DFT results

[HSE06] 4H-carborundum, pair made of interstitial hydrogen and a phosphorus atom occupying a carbon lattice site (Hᵢ–P_C): binding energy (positive if they attract) (Fermi level at the valence band's top) = -0.34 eV, binding energy (positive if they attract) (Fermi level at mid-gap) = 0.53 eV, binding energy (positive if they attract) (Fermi level at the conduction band's bottom) = 0.93 eV, binding energy (positive if they attract) (between neutral defects) = 2.87 eV
[r²SCAN] K₂TiF₆ (dipotassium hexafluorotitanate) (No. 164), (101̄0) slab, outermost layer K, subsurface F: surface energy = 0.25 J/m2
[HSE06] CFNSSn(011) (No. 62), outermost layer S, subsurface C, from the bulk band edges: electron affinity = 2.75 eV
[r²SCAN] BrRe₃S₄(001) (No. 14), outermost layer S, subsurface ReS₂, from the bulk band edges: ionization energy = 6.13 eV
[r²SCAN] B33 HfPt(021) (No. 63), outermost layer Pt, subsurface Hf: work function = 3.68 eV
[r²SCAN] AlFeRu₂(110) (No. 225), outermost layer AlFeRu2, subsurface AlFeRu2: tensile surface stress averaged over directions = 2.8 N/m
[r²SCAN] Ir₅Mn(001) (No. 10), outermost layer 2 Ir, subsurface MnIr: moment within spheres of topmost atoms (Mn) = 3.54 μB
[r²SCAN] novgorodovaite (Ca₂(C₂O₄)Cl₂·2H₂O), (021) slab, outermost layer O₂Cl, subsurface C, from the bulk band edges: electron affinity = 3.57 eV
[r²SCAN] BaAgP3O9 (P212121), neutral O vacancy, site 4a at 0.16 0.06 0.18, O-rich: unrelaxed formation energy = 4.48 eV, change of net moment = 0.0 μB
[r²SCAN with HSE06 band edges] ordered CdSiAs₀.₅P₁.₅ (No. 5), oxygen atom occupying a phosphorus lattice site (O_P), crystallographic site 4c, frac. coords. [0.25, 0.24, 0.3]: zero phonon line (hole capture at charge -1) = 1.36 eV, relaxation energy (hole capture at charge -1) = 0.69 eV, mean phonon energy (hole capture at charge -1) = 25 meV, classical barrier to nonradiative capture (hole capture at charge -1) = 0.16 eV, emission peak if radiative (hole capture at charge -1) = 0.67 eV, emission width at 300 K (hole capture at charge -1) = 0.46 eV
[HSE06] Bi₂O₄Sr(0001) (No. 166), outermost layer BiO, subsurface O, from the bulk band edges: electron affinity = 1.75 eV
[r²SCAN] HfZrO4 (Pc), La on Zr's site next to Si on Hf's site, an ordered alloy: binding energy (positive if they attract) (La_Zr(-1) + Si_Hf(+1) → La_Zr–Si_Hf(0)) = 0.81 eV, binding energy (positive if they attract) (La_Zr(-1) + Si_Hf(0) → La_Zr–Si_Hf(-1)) = 0.82 eV